Computed values

## Ge4RuZn (I4/mcm)
r2SCAN results
avg. Bader charge (Ru): -0.55 e
avg. Bader charge (Zn): 0.42 e
avg. Bader charge (Ge): 0.03 e

## Cu2GaLaP (I4mm)
r2SCAN results
avg. Bader charge (La): 1.52 e
avg. Bader charge (Cu): -0.12 e
avg. Bader charge (Ga): -0.20 e
avg. Bader charge (P): -1.09 e

## Al2Zn3Zr3 (Cmcm)
r2SCAN results
avg. Bader charge (Zr): 1.29 e
avg. Bader charge (Zn): -1.60 e
avg. Bader charge (Al): 0.46 e

## lithium cobalt phosphate (C2/c)
r2SCAN+U results
avg. Bader charge (Li): 0.91 e
avg. Bader charge (Co): 1.48 e
avg. Bader charge (P): 3.87 e
avg. Bader charge (O): -1.56 e

## BrCeSe (P2_1/c)
r2SCAN+rVV10 results
avg. Bader charge (Ce): 1.87 e
avg. Bader charge (Se): -1.16 e
avg. Bader charge (Br): -0.71 e

## CuInF6 (R-3)
r2SCAN results
avg. Bader charge (Cu): 1.81 e
avg. Bader charge (In): 2.25 e
avg. Bader charge (F): -0.68 e

## AlCaMgY (F-43m)
r2SCAN results
avg. Bader charge (Ca): 1.25 e
avg. Bader charge (Y): 1.18 e
avg. Bader charge (Mg): -0.12 e
avg. Bader charge (Al): -2.31 e

## As5Ca2Pd3 (Ibam)
r2SCAN results
avg. Bader charge (Ca): 1.47 e
avg. Bader charge (Pd): -0.37 e
avg. Bader charge (As): -0.36 e

## tricalcium uranate (R-3)
r2SCAN results
avg. Bader charge (Ca): 1.59 e
avg. Bader charge (U): 2.94 e
avg. Bader charge (O): -1.29 e

## Co2Gd2Hg (Cmmm)
r2SCAN results
avg. Bader charge (Gd): 1.43 e
avg. Bader charge (Co): -0.83 e
avg. Bader charge (Hg): -1.19 e

## KSnTe2Tl (C2/m)
r2SCAN+rVV10 results
avg. Bader charge (K): 0.79 e
avg. Bader charge (Tl): 0.35 e
avg. Bader charge (Sn): 0.58 e
avg. Bader charge (Te): -0.86 e

## MgPd3Sb (P2/m)
r2SCAN results
avg. Bader charge (Mg): 1.60 e
avg. Bader charge (Pd): -0.62 e
avg. Bader charge (Sb): 0.26 e

## Cs2VCl4F2 (C2/m)
r2SCAN+U+rVV10 results
avg. Bader charge (Cs): 0.89 e
avg. Bader charge (V): 2.15 e
avg. Bader charge (Cl): -0.65 e
avg. Bader charge (F): -0.65 e

## C16H12ClNO3 (P-1)
r2SCAN+rVV10 results
avg. Bader charge (C): 0.21 e
avg. Bader charge (H): 0.16 e
avg. Bader charge (O): -1.20 e
avg. Bader charge (N): -1.37 e
avg. Bader charge (Cl): -0.25 e

## CaRhAs (P213)
r2SCAN results
avg. Bader charge (Ca): 1.43 e
avg. Bader charge (Rh): -0.81 e
avg. Bader charge (As): -0.62 e

## BaCuSe3Ti (Cmcm)
r2SCAN results
avg. Bader charge (Ba): 1.44 e
avg. Bader charge (Cu): 0.36 e
avg. Bader charge (Ti): 1.60 e
avg. Bader charge (Se): -1.13 e